Computed values

| formula | space group | case | functional | remark | result |
|---|---|---|---|---|---|
| the reaction SiH3CH3* → CH3* + SiH3* on Si-terminated C54-TiSi2(111) precovered with 4.4 CH3CH(CH3)O per nm² | - | 1.36 nm² cell | r²SCAN+rVV10//rev-vdW-DF2 | the same calculation in rev-vdW-DF2 missed its lab check on clean surfaces' barriers; the surface itself rearranges; the layer rearranges into a higher form than its reference, and a lower one may exist; an adsorbed state may be short-lived; the layer has a lower arrangement that the search missed; counts from the reactant's rearranged layer; the top may be too high, as its layer is in a higher form than the reactant's; the search may have missed a lower arrangement of the layer | transition-state energy relative to the separately adsorbed products 1.19 eV |
| H-covered GaN(0001)-2×2 with N adatoms | - | reaction Mg(C5H5)2(g) + H* → MgC5H5* + C5H6(g) (exchange with a surface group; the molecule's C atom bonds to the surface group's H atom, and the rest of the molecule stays on the surface) at a surface N adatom, 1.05 nm² cell | ωB97M-V//r²SCAN+rVV10 | not checked against measurements; a bond of the adsorbed molecule has already changed | adsorption energy before reaction (negative if bound) -1.20 eV |
| monoclinic ZrO2 | P21/c | Ge on Zr's site next to Ta on Zr's site, in its lowest form at each charge | HSE06 hybrid DFT | not checked against measurements | relaxation volume at charge -1, Fermi level at the top of the valence band 3.3 Å³; relaxation volume in charge state -1 with the Fermi level at the conduction band minimum 3.8 Å³; biaxial strain coefficient of the formation energy ((001) plane, tensile strain positive) in charge state -1, Fermi energy at the valence-band maximum -94 meV/%; formation energy change per unit tensile strain under [100] uniaxial stress, q = -1, EF at the valence band maximum -64 meV/% |
| a-GaZnO (Ga:Zn = 1:2) | - | Ga atom (bonded to 4 O; 3.68 Å from the defect) at an O vacancy (charge +2; the missing O was bonded to 3 Zn; nearest metals Zn at 2.1 Å, Zn at 2.7 Å, Zn at 2.7 Å, Ga at 3.2 Å and Zn at 3.3 Å) | r2SCAN meta-GGA | not checked against measurements; a learned potential made the glass; includes a lasting rearrangement of the glass; without the cell's charged background, about 0.2 eV higher per unit of positive charge; with the core hole its sign may differ | ΔEB(Ga 1s, initial state) with respect to the pristine-film Ga average 0.39 eV; Ga 1s binding energy shift in the initial-state approximation, relative to the same atom without the defect 0.40 eV |
| a-Ga₂O₃ | - | O atom (bonded to 3 Ga; 3.65 Å from the defect) at interstitial H (charge -1; as a hydroxyl; nearest metals Ga at 2.5 Å, Ga at 2.5 Å, Ga at 2.7 Å, Ga at 2.9 Å and Ga at 3.1 Å) | LAK on r²SCAN geometries | such values missed their lab check; a learned potential made the glass; metals trap two of the electrons | oxygen-17 quadrupolar coupling C_Q 5.91 MHz |
| a-HfF₄ | - | reaction Hf(C2H5)3* + F* + Zn(C2H5)2(g) → Hf(C2H5)4* + ZnF(C2H5)(g) at a top Hf atom (originally bonded to 6 F), lateral cell area of 1.39 nm² | ωB97M-V//r²SCAN+rVV10 | not checked against measurements; one site of one small amorphous model | ligand-uptake reaction energy 2.76 eV |
| HfZrO4 | Pc | Al on Zr's site next to W on Hf's site, polar orthorhombic phase, Hf and Zr in alternate (001) planes, charge 0, spin 1/2, about C1 symmetry, nucleus: Hf with 7 O at 2.06 to 2.30 Å, 3.44 Å from the atom with the most spin | r²SCAN on HSE06 geometries | hardly checked against measurements for such a metal; the isotropic part lacks core polarization | isotropic hyperfine coupling constant of ¹⁷⁷Hf 16.1 MHz; axial part (A∥ − A_iso)/2 of the ¹⁷⁷Hf hyperfine tensor 0.84 MHz |
| LaAlO₃ (amorphous) | - | reaction Al-O + NH3 → Al-NH2 + H-O of one molecule with one Al-O bond, at one 1.78 Å bond picked for a low transition state, with the attacked Al bonded to 4 O, and the leaving O to 2 Al and 2 La at angles of 99°, 109° and 136° to the bond, with the molecule beside it, before it reacts | r²SCAN+rVV10 | a learned potential made the glass; other bonds change too | net charge on the attacked Al by Bader partitioning 2.49 e; Bader charge on the leaving O atom -1.50 e; q_Bader(N of the molecule) -1.38 e; Bader charge of the transferred hydrogen 0.51 e |
| the reaction SiH2I2* → SiH2I* + I* on Si-terminated CoSi2(111) precovered with 3.4 acac per nm² | - | 1.49 nm² cell, acac: acetylacetonate | harmonic transition-state theory on rev-vdW-DF2 | this method missed its lab check on clean surfaces' barriers; the surface itself rearranges; the layer rearranges into a lower form than its reference; the layer has a lower arrangement that the search missed; counts from the reactant's rearranged layer; the top may be too high, as its layer is in a higher form than the reactant's; the barrier may be too low, as DFT didn't follow the whole path; a lower path may have been missed | log10 of the forward rate coefficient in s⁻¹ at 200 °C 3.8; log10 of the forward rate coefficient in s⁻¹ at 300 °C 5.2; log10 of the forward rate coefficient in s⁻¹ at 400 °C 6.2 |
| a-InGaO (In:Ga = 1:2) | - | O atom (bonded to 3 Ga; 2.58 Å from the defect) at an O vacancy (charge +2; the missing O was bonded to 1 In and 2 Ga; nearest metals Ga at 2.0 Å, Ga at 2.3 Å, In at 2.5 Å, Ga at 2.9 Å and Ga at 3.1 Å) | LAK on r²SCAN geometries | such values missed their lab check; a learned potential made the glass | oxygen-17 quadrupolar coupling C_Q 5.46 MHz |
| transition state of the gas-phase protolysis SiH2(N(CH3)2)(NH2) + NH3 → SiH(N(CH3)2)(NH2)2 + H2 | - | singlet-state reaction | ωB97X-D3(BJ) | - | abs(ν_imag) 1391 cm-1; d(Si–H) of the additional bond between the reactants 1.91 Å; Si-H MBO (additional reactant–reactant bond) 0.17; Hirshfeld fragment charge (first reactant) -0.13 e |
| amorphous 2:3:1 indium-gallium-zinc oxide | - | O atom (neighbours Zn at 1.93 Å (which has 4 O), Ga at 2.01 Å (5 O), Ga at 2.09 Å (5 O), In at 2.16 Å (5 O); 2.53 Å from the defect) at an O vacancy holding one H (charge +1; as H on metal; the missing O was bonded to 2 In, 1 Ga and 1 Zn; nearest metals Ga at 2.1 Å, In at 2.2 Å, Zn at 2.3 Å, In at 2.9 Å and Ga at 3.5 Å) | LAK on r²SCAN geometries | such values missed their lab check; a learned potential made the glass | oxygen-17 quadrupolar coupling C_Q 1.96 MHz; EFG asymmetry parameter η 0.66 |
| vacancy-compensated Sr-doped Pca2₁ Hf₀.₅Zr₀.₅O₂, Sr on 3.12% of cation sites and vacancies on 1.56% of O sites | - | +1% biaxial strain relative to the polar phase's (001) plane, lowest-energy orientation for this phase, one Zr₁₆Hf₁₅SrO₆₃ SQS cell | DFT (PBEsol) | not checked against measurements | smallest pseudocubic lattice constant 5.018 Å; intermediate pseudocubic lattice parameter 5.090 Å; long-axis lattice parameter of the pseudocubic cell 5.305 Å |
| gaseous Ga(O2CH)3 | - | name: tris(formato)gallium | G0W0@ωB97X-D3(BJ)//ωB97X-D3(BJ) | not checked against measurements | EB of occupied level 14 (numbered from the HOMO, degenerate levels grouped) 31.2 eV; EB of occupied level 15 (numbered from the HOMO, degenerate levels grouped) 34.5 eV |
| Al₂O₃ on (0001)-oriented Al₀.₂₅Ga₀.₇₅N | - | added S atom (bonded to 3 Al at 2.23 to 2.25 Å; 0.7 Å into the Al0.25Ga0.75N from the interface at the N face (000-1) of Al0.25Ga0.75N) at an N dangling bond (backed by three Al) with S in place of the N (charge 0; 0.7 Å into the Al0.25Ga0.75N from the interface at the N face (000-1) of Al0.25Ga0.75N) in a stack | HSE06 ΔSCF | atoms' shifts narrowly missed their lab check; one small model of the interface; the glass has partly ordered | sulfur 2p3/2 core-electron binding energy (ref. Al₀.₂₅Ga₀.₇₅N VBM, single-line experimental calibration) 159.75 eV |
| bare Si₀.₅Ge₀.₅(100) slab with surface dimers buckled in a p(2 × 2) pattern | - | surface Si atom (bonded to Si and 2 Ge, and to S of the adsorbate; 0.7 Å below the adsorbate-free surface's top heavy atom) beside intact adsorbed H2S, 0.82 nm⁻² coverage | HSE06 ΔSCF on r²SCAN+rVV10 geometries | its lab check passed, but had no case like this; one random arrangement of the alloy; at best metastable, as a reacted form is lower | Si 2p3/2 core-level binding energy (CLBE, from the surface's pre-adsorption vacuum level, aligned to one measured peak) 104.83 eV; ΔEB(Si 2p3/2) relative to the substrate line 0.61 eV |
| monoclinic hafnia | - | aluminum-titanium pair (Al_Hf–Ti_Hf), in the q = -1 charge state | r2SCAN meta-GGA | - | Bader charge of one O atom 3.0 Å from the defect center (higher value of the 2 types at that distance) -1.33 e; mean Bader charge per atom for 2 Hf atoms lying 3.2 Å from the defect center 2.65 e; Bader charge of one O atom 3.2 Å from the defect center -1.33 e; Bader charge of one O atom 3.3 Å from the defect center -1.42 e; Bader charge of one O atom 3.7 Å from the defect center -1.33 e; Bader charge of one O atom 4.2 Å from the defect center -1.31 e |
| amorphous In-Zn oxide (In:Zn = 5:1) | - | O atom (bonded to 2 In and 2 Zn; 3.09 Å from the defect) at an O vacancy holding two H (charge +2; as one H on metal and a hydroxyl; the missing O was bonded to 2 In and 1 Zn; nearest metals Zn at 1.8 Å, In at 2.2 Å, In at 2.5 Å, In at 3.4 Å and In at 3.4 Å) | LAK on r²SCAN geometries | such values missed their lab check; a learned potential made the glass; the sign means little, as η is near 1 | oxygen-17 quadrupolar coupling C_Q -1.19 MHz |
| 4H-silicon carbide | - | substitutional vanadium impurity at the silicon site, 4H polytype, charge -1, spin 1, on the quasi-cubic site of Si, about C3v symmetry, nucleus: Si with 4 C at 1.85 to 1.91 Å, 3.14 Å from the atom with the most spin, mean of 3 alike | HSE06 hybrid DFT | - | Voronoi spin population of the atom 0.008 electrons; s-projected spin magnetization within the atom's PAW sphere 0.003 electrons; site-projected net spin of p character (PAW sphere) 0.004 electrons |
| gas-phase reaction of Al(CH₃CH(CH₃)O)(CH₃)Cl with HCl to form Al(CH₃CH(CH₃)O)Cl₂ and CH₄ | - | - | PW6B95-D3(BJ)//ωB97X-D3(BJ) | - | enthalpy change from reactants to products at 298 K -145.8 kJ/mol |
| a-SiC:H (42 at.% H, Si₄₀C₄₄H₆₀) | - | reaction Si-C + H2S → Si-SH + H-C of one molecule with one Si-C bond, at one 1.9 Å bond chosen for a low-lying TS, where the attacked Si has 4 C neighbors and the leaving C has 4 Si, at 86°, 121° and 122° to the bond | PBE0-D3(BJ) on r²SCAN+rVV10 geometries | the glass is a bond-switching model | theoretical Eg (Γ point, unreacted cell without the molecule) 4.32 eV; theoretical Eg (supercell, Γ, pre-reaction complex) 4.27 eV; theoretical transition-state band gap at Γ 4.26 eV; theoretical product-state energy gap of the cell at the Gamma point 4.18 eV |
| ferroelectric lithium tantalate | - | substitutional beryllium impurity at the tantalum site (Be_Ta) | DD-RSH-CAM | this charge state isn't settled | nearest-neighbor Be-O distance (charge state +3) 1.52 Å; Be dopant offset from the lattice site at q = +3 1.41 Å; nearest-neighbor Be-O distance (charge state +2) 1.53 Å; Be dopant offset from the lattice site at q = +2 1.34 Å; nearest-neighbor Be-O distance (charge state +1) 1.58 Å; Be dopant offset from the lattice site at q = +1 0.93 Å |
| 8-formula-unit SrTiO₃ perovskite supercell with 6 Ba substituted for Sr and 6 Zr for Ti | - | stress-free SQS, one configuration, sp. gr. Cm, pseudocubic c ≥ b ≥ a | DFT-LDA | not checked against measurements; omits the quantum motion that keeps real SrTiO3 non-polar; includes local shifts around the defects | average a-axis polar displacement of titanium atoms 0.033 Å; mean polar off-centring of titanium along the b axis 0.033 Å; polar displacement parallel to c averaged over titanium sites 0.149 Å |
| protolytic elimination of HF from RhF₆ + CH₃SH to form Rh(CH₃S)F₅ in the gas phase | - | - | PW6B95-D3(BJ)//ωB97X-D3(BJ) | the same calculation in ωB97M-V missed its lab check on transition metals' reaction enthalpies; spin-contaminated; a ground state's spin is unsure; a species has a lower, rearranged form | enthalpy change from reactants to products at 298 K -226.8 kJ/mol |
| α-quartz SiO2(0001) with 9.7 geminal silanols per nm², after 9.7 exchanges per nm² of OH for F | - | one impact of a neutral 50 eV Ar atom, incident along the normal, on a line that passes 1.19 Å from F 1.3 Å above the top and 1.39 Å from Si at the top, slab at 0 K | r²SCAN molecular dynamics | one trajectory, not a mean | maximum depth d_max of Ar below the topmost host atom (negative above it) 0.72 Å; projectile–F distance of closest approach 1.60 Å; projectile–O distance of closest approach 1.67 Å; projectile–Si distance of closest approach 1.60 Å; maximum recoil energy of any Si target atom 5.13 eV; maximum recoil energy of any O target atom 8.01 eV |
| gaseous BH3(NHMe2) | - | name: (dimethylamine)trihydridoboron | binary-encounter-Bethe (BEB) theory on G0W0 levels//ωB97X-D3(BJ) | not checked against measurements | total cross section for ionization by electron impact at 12 eV 0.405 Å²; total cross section for ionization by electron impact at 15 eV 1.56 Å²; total cross section for ionization by electron impact at 20 eV 4.23 Å²; total cross section for ionization by electron impact at 30 eV 8.19 Å²; total cross section for ionization by electron impact at 50 eV 11.3 Å²; total cross section for ionization by electron impact at 70 eV 11.9 Å² |
| Ru grain-boundary diffusion in fcc Ir along the Σ5 (310)[001] symmetric tilt boundary | - | - | DFT (PBEsol) | the same calculation in r2SCAN missed its lab check | Ea along [001], with any defect formation energy included 2.41 eV; Ea along [13̄0], with any defect formation energy included 2.41 eV |
| F-doped GaN (P63mc, 6.25% of N sites substituted, 2.7×10²¹ cm⁻³) | - | periodic neutral dopants, r2SCAN lattice of the undoped material, dopant site symmetry m, SOC not included | HSE06 on r²SCAN geometries | not checked against measurements; another form is close in energy, and other methods may prefer it; one dopant per cell can't show mixed charge states | number of free carriers each dopant contributes to the host bands 0.00 |
| Al₃O₃N (amorphous) | - | reaction Al-O + HBr → Al-Br + H-O of one molecule with one Al-O bond, one representative bond, length 1.84 Å, reacting Al center with 4 O and 1 N neighbors, departing O with 3 Al at 95° and 122° relative to the bond | PBE0-D3(BJ) on r²SCAN+rVV10 geometries | barely checked against measurements; a learned potential made the glass; other bonds change too; probably about 0.2 eV too low, to judge by coupled cluster on molecules; the search is unsure in glasses with a metal; the attacked bond doesn't fully break | E(TS) − E(free molecule) − E(empty glass) 4.01 eV; barrier height from the molecule's lowest-energy configuration adjacent to the bond 0.47 eV |
| Ru(CH₂CHCHCH₂)(CO)₃ on Ru(0001) with 7.5 preadsorbed CO per nm² | - | simulation cell of 1.59 nm² in the surface plane | r²SCAN+rVV10//rev-vdW-DF2 | the same calculation in rev-vdW-DF2 missed its lab check on clean surfaces | adsorption energy E_ads (negative = bound) -3.74 eV |
| Mg_6/β-Si₃N₄(0001) (bare surface) | - | most stable cluster geometry obtained, surface reaction not included | HSE06+D3(BJ)//r²SCAN+rVV10 | the same calculation in r2SCAN+rVV10 missed its lab check; the program warned about an electronic state; the surface is metastable, as it has a lower form; the flat form isn't level | mean adsorption energy per atom relative to free atoms (positive = exothermic) 3.17 eV; fragmentation energy, N → 4 + 2 atoms, both fragments adsorbed -1.64 eV |
| Rh | Fm-3m | interstitial C next to a vacancy of Rh | LAK + defect scattering theory | - | residual resistivity per atomic percent in the dilute limit 4.12 μΩ cm per at.% |